First-principles data

compound	system	theory	remark	log10 of the reaction probability per collision (400 °C)
clean TiN(100) surface	reaction MoOF4 → MoOF3* + F* at a full inhibitor layer of acetylacetone (enol) (bound by Hacac → C5H7O2* + ½ H2; 3.4 per nm²), less one molecule per cell,, 10 Pa gas pressure, 1.78 nm² cell	transition-state theory on optB88-vdW//r2SCAN+rVV10	not checked against measurements; its electronic state is in doubt; with estimated vibrations	0.0